First-principles data

| crystal | space group | system | theory | remark | result | expt. |
|---|---|---|---|---|---|---|
| BaIrPtGa2 | P4/nmm | (100) surface, 10.9 Å film | r2SCAN-L | - | vacuum work function 3.35 eV | - |
| CaFe2SiP | I4mm | neutral Ca vacancy, 25-atom cell | DFT-LDA | doubtful: the result may owe much to the strain of another method's geometry | electronic density of states near the Fermi level (within about 0.4 eV) 0.907 states/eV per atom; near-E_F spin polarization -23.80 %; net spin magnetization integrated over the cell 4.627 μB; largest single-site spin moment (m_max) 1.028 μB | - |
| CaFePN | P4/nmm, #129 | Na at the Ca position, 1/8 substitution | HSE | - | electronic density of states near the Fermi level (within about 0.4 eV) 0.123 states/eV per atom | - |
| VNb4O12 | P1 | - | PBE0-1/3 | - | calculated largest E_g near the Fermi energy 5.003 eV; calculated ε(lowest unoccupied) − ε(highest occupied) 5.003 eV; largest single-site spin moment (m_max) 0.821 μB | - |
| ordered Si0.5Ge0.25Sn0.25 | P-4m2, #115 | Sb at the Sn position, 1/8 substitution | HSE | - | calculated largest E_g near the Fermi energy 0.752 eV; calculated ε(lowest unoccupied) − ε(highest occupied) 0.000 eV | - |
| CoNi2AuN | P2/m, #10 | O at the N position, 1/6 substitution | GGA-PBEsol | - | substitution energy -0.82 eV | - |
| Sr2CaPt8Pd | C2/m | - | r²SCAN | - | electronic density of states near the Fermi level (within about 0.4 eV) 0.580 states/eV per atom | - |
| AmOCl | P4/nmm | (101) surface, 13.6 Å film | HSE | doubtful | calculated band gap 1.87 eV | - |
| LaRh4In6 | I-42m, #121 | (100) face, 10.3 Å thick film | HSE | - | electronic density of states near the Fermi level (within about 0.2 eV) 0.470 states/eV per atom | - |
| Mn2Rh9Cu | P4/mmm, #123 | - | r²SCAN | - | electronic density of states near the Fermi level (within about 0.4 eV) 1.239 states/eV per atom; near-E_F spin polarization 33.20 %; largest single-site spin moment (m_max) 3.812 μB | - |
| PtNi5Al6 | Cmmm | (010) surface, 6.2 Å film | r²SCAN | - | γ_surf 1.76 J m-2 | - |
| BeZnS2 | Pmn21, #31 | - | HSE12s | doubtful | direction-averaged hole mass m_h (harmonic mean) 0.540 m_0 | - |
| ordered Sc0.5Al0.5N | Pmc21, #26 | Hg at the Al position, 1/8 substitution | r²SCAN | doubtful: the moment doesn't fit the electron count, so bands are partly filled on this k-mesh | calculated largest E_g near the Fermi energy 1.906 eV; calculated ε(lowest unoccupied) − ε(highest occupied) 0.000 eV | - |
| CuAuBi2Te6 | Cm, #8 | - | PBE0-1/3 | - | calculated band gap 1.53 eV | - |
| hexagonal tungsten disilicide | - | Sn at the Si position, 5.56% Sn doping | GGA-PBEsol | - | calculated ε(lowest unoccupied) − ε(highest occupied) 0.000 eV | - |
| Co2AlSi2 | P-3m1, #164 | (10-10) face, 10.1 Å thick film | DFT-LDA | - | vacuum work function 4.88 eV | - |
| SrCa2ZnO4 | Cmcm, #63 | Ga at the Zn position, 16.7% Ga doping | r²SCAN | - | calculated largest E_g near the Fermi energy 3.450 eV; calculated ε(lowest unoccupied) − ε(highest occupied) 0.000 eV | - |
| Pd5Au2Zn2 | C2/m, #12 | (001) face, 11.3 Å thick film | GGA-PBEsol | - | γ_surf 1.60 J m-2 | - |
| Co2AgAl4 | R-3m, #166 | (11-20) face, 7.0 Å thick film | r²SCAN | - | calculated band gap 0.00 eV | - |
| Ba2SrS3 | Immm, #71 | (001) face, 13.2 Å thick film | GGA-PBEsol | - | γ_surf 0.69 J m-2 | - |
| Ca2SnSe4 | Pbam, #55 | (010) face, 17.5 Å thick film | r²SCAN | - | γ_surf 0.63 J m-2 | - |
| Sc3Ru2Co | C2/m, #12 | Fe at the Ru position, 1/8 substitution | r2SCAN+rVV10 | doubtful: the cells may be in different spin or electronic states, so their differences needn't come from the stated change | electronic density of states near the Fermi level (within about 0.4 eV) 0.610 states/eV per atom; net spin magnetization integrated over the cell 4.145 μB | - |
| ScCo6Ge6 | P6/mmm, #191 | - | HSE | - | electronic density of states near the Fermi level (within about 0.4 eV) 0.282 states/eV per atom | - |
| KMnF4 (potassium tetrafluoromanganate(III)) | P21/c, #14 | (010) face, 7.7 Å thick film | PBEsol+U | - | total magnetic moment per atom 0.67 Bohr magnetons per atom | - |
| Y2IrSi2 | P4/mbm, #127 | (100) face, 6.4 Å thick film | HISS+SOC | doubtful: it includes the strain energy of another functional's geometry | γ_surf 1.76 J m-2 | - |
| TiCuAl2 | R-3m, #166 | Ni at the Cu position (next to 6 Cu and 6 Ti), 1/8 substitution | GGA-PBEsol | - | substitution energy -0.48 eV | - |
| LaNiZn | P-62m, #189 | - | GGA-PBEsol | - | calculated band gap 0.00 eV | - |
| SrIn2O4 (strontium indate) | Fd-3m, #227 | - | HSE | - | calculated band gap 3.33 eV | SrIn2O4 (tunnel structure, Pnma): band gap 3.6 eV |
| BaFeSi3 | I4mm, #107 | (100) face, 6.4 Å thick film | HSE | - | calculated band gap 0.00 eV | - |
| YZn2Ga | P63/mmc | (10-10) surface, 3.7 Å film | GGA-PBEsol | - | γ_surf 1.53 J m-2 | - |
| TiHfCN | P4mm, #99 | O at the C position (site 1 of 3), 1/12 substitution | HSE | - | substitution energy -3.29 eV | - |
| Sr4PtAg | P4/mmm | neutral Pt interstitial, 24-atom cell | HSE | - | electronic density of states near the Fermi level (within about 0.4 eV) 0.460 states/eV per atom | - |